Simulation summary

At the r²SCAN+rVV10 level, C(0001) (P6_3/mmc) on a GaSb(110) (F-43m) substrate (remark: this method failed a lab check: work of separation) shows an interface separation energy of 0.22 J/m^2. According to r²SCAN with HSE06 band edges, the Si(001)/RuAl interface (remark: this method failed its lab check) has a Schottky barrier height for electrons of 0.68 eV and a Schottky barrier height for holes of 0.44 eV. According to r²SCAN with HSE06 band edges, the InP(110)/Y3Si5 interface (remark: this method failed a lab check: a barrier's change between two contacts on one III–V crystal; this method failed a lab check: a barrier's change between two nitrides or other such compounds on Si or Ge) has a Schottky barrier height for electrons of -0.07 eV and a Schottky barrier height for holes of 1.41 eV. According to r²SCAN with HSE06 band edges, the 4H-SiC(0001)/Rh interface (remark: this method failed its lab check) has a Schottky barrier height for electrons of 1.89 eV and a Schottky barrier height for holes of 1.25 eV. According to r²SCAN+rVV10, MoSi2(001) (I4/mmm) on a SrCO3(101) (Pnma) substrate (remark: this method failed a lab check: work of separation) has an interface separation energy of 0.53 J/m^2. At the r²SCAN+rVV10 level, AuSn4(010) (Ccce) on a Na4OI2(001) (I4/mmm) substrate (remark: this method failed a lab check: work of separation) shows an interface separation energy of 0.29 J/m^2. According to r²SCAN+rVV10, bilayer black P has a separation work of 0.38 J/m^2, an interlayer shear stiffness of 16.3 GPa/nm and an interlayer gap d_gap (nucleus to nucleus) of 3.240 Å. At the r²SCAN with HSE06 band edges level, the AlN(0001)/HfSi2 interface (remark: this method failed its lab check) shows a Schottky barrier height for electrons of 2.89 eV and a Schottky barrier height for holes of 2.72 eV. According to r²SCAN+rVV10, ZrGe(010) (Pnma) on a GeTe(110) (Fm-3m) substrate (remark: this method failed a lab check: work of separation) has an interface separation energy of 1.57 J/m^2. According to r²SCAN, Pt_Au at the Au(001)/β-Ga2O3(100) interface (0.71×10¹⁴ per cm²) (remark: an idealized interface; this method failed its lab check on Si and Ge) has a ΔE_seg (bulk Au → interface) of 0.06 eV and a ΔΦBn (doped − undoped) of 0.02 eV. At the r²SCAN+rVV10 level, AgMg(110) on a Mg-terminated MgB2(0001) substrate shows a work of interfacial separation per unit area of 2.02 J/m^2, a min(W_sep, 2γ_metal) of 2.02 J/m^2, a contact angle (CA) of 31 ° and an interfacial distance of 2.47 Å. At the r²SCAN+rVV10 level, MgAl2O4(110) (Fd-3m) on a HfGeTe4(010) (Cmc2_1) substrate shows an interface separation energy of 0.43 J/m^2, a closest atomic contact across the interface of 2.33 Å and an interface dipole (ID) of -0.03 eV. At the r²SCAN+rVV10 with HSE06 band edges level, TaB(001) (Cmcm) on MoSe2(0001) (P6_3/mmc) (remark: this method failed a lab check: a barrier's change between two metals on one substrate) shows a Schottky barrier height for electrons of 0.40 eV and a Schottky barrier height for holes of 1.00 eV. At the r²SCAN with hybrid band edges level, the a-Ti0.9Ta0.1O1.76N0.2–4H-SiC interface (remark: a learned potential made the glass) shows a valence band offset (barrier for holes from the semiconductor into the insulator) of 1.379 eV. At the r²SCAN+rVV10 level, Ti3AlC2(0001) (P6_3/mmc) on a Tm2O2S(0001) (P-3m1) substrate shows a closest atomic contact across the interface of 2.09 Å and an interface dipole (ID) of 2.33 eV. According to r²SCAN, Ge_Si substitutional impurity at the TiN(111)∥Si(111) interface (1.95×10¹⁴ per cm²) (remark: an idealized interface; this method failed its lab check) has an E(Si site, interior of Si) − E(main interface site) of 0.03 eV, an energy for Si-site substitution in the sixth atomic plane of Si with respect to the main interfacial site of 0.01 eV, a relative energy (Si site in the 3rd Si atomic layer vs. main interface site) of 0.00 eV and an energy on the substitutional site in the first atomic layer of Si relative to the main interface site of 0.14 eV.